Calculated properties

Formula & Case & Functional & Remark & Result \\
\hline
the gas-phase reaction Ga(C5Me5) → Ga + C5Me5 & - & a collision-limit estimate on ωB97M-V//PBE0-D3(BJ) & not checked against measurements & log10 of an upper bound on the high-pressure rate constant in s⁻¹ (200 °C) -18.4; log10 of an upper bound on the high-pressure rate constant in s⁻¹ (300 °C) -12.3; log10 of an upper bound on the high-pressure rate constant in s⁻¹ (400 °C) -7.9 \\
gas-phase reaction Cr(CO)5(CNMe) → Cr(CO)5 + CNMe & CNMe: methyl isocyanide & a collision-limit estimate on r2SCAN-D4//PBE0-D3(BJ) & not checked against measurements & log10 of an upper bound on the high-pressure rate constant in s⁻¹ (200 °C) -4.0; log10 of an upper bound on the high-pressure rate constant in s⁻¹ (300 °C) -0.1; log10 of an upper bound on the high-pressure rate constant in s⁻¹ (400 °C) 2.6 \\
gas-phase reaction Ni(CO)3(CNMe) → Ni(CO)3 + CNMe & CNMe: methyl isocyanide & a collision-limit estimate on ωB97M(2)//PBE0-D3(BJ) & not checked against measurements & log10 of an upper bound on the high-pressure rate constant in s⁻¹ (200 °C) -1.8; log10 of an upper bound on the high-pressure rate constant in s⁻¹ (300 °C) 1.6 \\
gas-phase reaction [Y(OMe)3]2 → 2 Y(OMe)3 & - & a collision-limit estimate on ωB97M-V//PBE0-D3(BJ) & not checked against measurements & log10 of an upper bound on the high-pressure rate constant in s⁻¹ (200 °C) -8.0; log10 of an upper bound on the high-pressure rate constant in s⁻¹ (300 °C) -3.1; log10 of an upper bound on the high-pressure rate constant in s⁻¹ (400 °C) 0.3 \\
gas-phase reaction W(CO)5(NMe3) → W(CO)5 + NMe3 & - & a collision-limit estimate on PBE0-D3(BJ) & not checked against measurements & log10 of an upper bound on the high-pressure rate constant in s⁻¹ (200 °C) 2.5; log10 of an upper bound on the high-pressure rate constant in s⁻¹ (300 °C) 5.3; log10 of an upper bound on the high-pressure rate constant in s⁻¹ (400 °C) 7.3 \\
gas-phase reaction MgCp(OtBu) → MgCp + OtBu & - & a collision-limit estimate on r2SCAN-D4//PBE0-D3(BJ) & not checked against measurements & log10 of an upper bound on the high-pressure rate constant in s⁻¹ (200 °C) -23.8; log10 of an upper bound on the high-pressure rate constant in s⁻¹ (300 °C) -16.5; log10 of an upper bound on the high-pressure rate constant in s⁻¹ (400 °C) -11.3 \\
gas-phase reaction VBr4 → VBr3 + Br & - & a collision-limit estimate on CCSD(T)//PBE0-D3(BJ) & not checked against measurements; the program warned about an electronic state & log10 of an upper bound on the high-pressure rate constant in s⁻¹ (200 °C) -9.6; log10 of an upper bound on the high-pressure rate constant in s⁻¹ (300 °C) -4.9; log10 of an upper bound on the high-pressure rate constant in s⁻¹ (400 °C) -1.6 \\
the gas-phase reaction Ta(CF3)Cl4 → TaCl4 + CF3 & - & a collision-limit estimate on ωB97M(2)//PBE0-D3(BJ) & not checked against measurements & log10 of an upper bound on the high-pressure rate constant in s⁻¹ (300 °C) 0.5 \\
gas-phase reaction VI4 → VI3 + I & - & a collision-limit estimate on CCSD(T)//PBE0-D3(BJ) & not checked against measurements; the program warned about an electronic state & log10 of an upper bound on the high-pressure rate constant in s⁻¹ (200 °C) -3.0; log10 of an upper bound on the high-pressure rate constant in s⁻¹ (300 °C) 0.6; log10 of an upper bound on the high-pressure rate constant in s⁻¹ (400 °C) 3.1 \\
the gas-phase reaction InF3(py) → InF3 + pyridine & py: pyridine & a collision-limit estimate on CCSD(T)//PBE0-D3(BJ) & not checked against measurements & log10 of an upper bound on the high-pressure rate constant in s⁻¹ (200 °C) 0.4; log10 of an upper bound on the high-pressure rate constant in s⁻¹ (300 °C) 3.4; log10 of an upper bound on the high-pressure rate constant in s⁻¹ (400 °C) 5.5 \\
gas-phase reaction PtBr3 → PtBr2 + Br & - & a collision-limit estimate on CCSD(T)//PBE0-D3(BJ) & not checked against measurements; spin-orbit coupling is treated only roughly; the program warned about an electronic state & log10 of an upper bound on the high-pressure rate constant in s⁻¹ (200 °C) -1.4; log10 of an upper bound on the high-pressure rate constant in s⁻¹ (300 °C) 1.5; log10 of an upper bound on the high-pressure rate constant in s⁻¹ (400 °C) 3.5 \\
the gas-phase reaction Pd(OAc)2 → Pd(OAc) + OAc & - & a collision-limit estimate on CCSD(T)//PBE0-D3(BJ) & not checked against measurements; the program warned about an electronic state & log10 of an upper bound on the high-pressure rate constant in s⁻¹ (200 °C) -18.9; log10 of an upper bound on the high-pressure rate constant in s⁻¹ (300 °C) -12.0; log10 of an upper bound on the high-pressure rate constant in s⁻¹ (400 °C) -7.1 \\
gas-phase reaction RuBr → Ru + Br & - & a collision-limit estimate on CCSD(T)//PBE0-D3(BJ) & not checked against measurements; spin-orbit coupling is treated only roughly; the program warned about an electronic state & log10 of an upper bound on the high-pressure rate constant in s⁻¹ (200 °C) -18.0; log10 of an upper bound on the high-pressure rate constant in s⁻¹ (300 °C) -12.3; log10 of an upper bound on the high-pressure rate constant in s⁻¹ (400 °C) -8.3 \\
the gas-phase reaction ZrF(OMe)3 → ZrF(OMe)2 + OMe & - & a collision-limit estimate on ωB97M-V//PBE0-D3(BJ) & not checked against measurements & log10 of an upper bound on the high-pressure rate constant in s⁻¹ (200 °C) -32.6; log10 of an upper bound on the high-pressure rate constant in s⁻¹ (300 °C) -23.4; log10 of an upper bound on the high-pressure rate constant in s⁻¹ (400 °C) -17.0 \\
gas-phase reaction Cr(CO)5(PF3) → Cr(CO)4(PF3) + CO & - & a collision-limit estimate on r2SCAN-D4//PBE0-D3(BJ) & not checked against measurements & log10 of an upper bound on the high-pressure rate constant in s⁻¹ (200 °C) -2.9; log10 of an upper bound on the high-pressure rate constant in s⁻¹ (300 °C) 0.8; log10 of an upper bound on the high-pressure rate constant in s⁻¹ (400 °C) 3.4 \\
gas-phase reaction ZrCpCl3 → ZrCl3 + Cp & - & a collision-limit estimate on ωB97M(2)//PBE0-D3(BJ) & not checked against measurements & log10 of an upper bound on the high-pressure rate constant in s⁻¹ (200 °C) -27.3; log10 of an upper bound on the high-pressure rate constant in s⁻¹ (300 °C) -19.1; log10 of an upper bound on the high-pressure rate constant in s⁻¹ (400 °C) -13.5 \\